DFT results

We ran DFT (r2SCAN) on trigonal Fe2Co3Ga [P-3m1, no. 164] and found that its incompressibility is 206 GPa.
We ran DFT (r2SCAN) on monoclinic La2B8O15 [P2/c, no. 13] and found that its incompressibility is 189 GPa.
As measured, WO3 (P21/c) has a bulk modulus of 27 GPa. We ran r2SCAN+rVV10 on triclinic WO3 [P-1, no. 2] and found that its incompressibility is 47 GPa.
We ran DFT-PBEsol on rhombohedral Sn3B2S6 [R-3m, no. 166] and found that its incompressibility is 30 GPa.
We ran DFT (r2SCAN) on orthorhombic MgHfSi2O7 [Imma, no. 74] and found that its incompressibility is 264 GPa.
We ran r2SCAN+rVV10 on tetragonal Cd2SnSe4 [I-4, no. 82] and found that its incompressibility is 35 GPa.
When BaBiO3 (C2/m) is measured, the bulk modulus is 157 GPa (high-pressure X-ray diffraction). We ran DFT-PBEsol on triclinic BaBiO3 [P-1, no. 2] and found that its incompressibility is 65 GPa.
We ran DFT (r2SCAN) on orthorhombic Sn4Os3O14 [Cmmm, no. 65] and found that its incompressibility is 234 GPa.
We ran DFT (r2SCAN) on monoclinic Tl2CuAsO4 [P21, no. 4] and found that its incompressibility is 21 GPa.
We ran DFT (r2SCAN) on Mg6Ir2O9 [P-31m] and found that its incompressibility is 171 GPa.
We ran DFT (r2SCAN) on trigonal Ni3Zn2Ge4 [P-3m1, no. 164] and found that its incompressibility is 120 GPa.
When hexagonal RePt [P63/mmc, no. 194] is calculated with DFT (r2SCAN), the incompressibility is 345 GPa.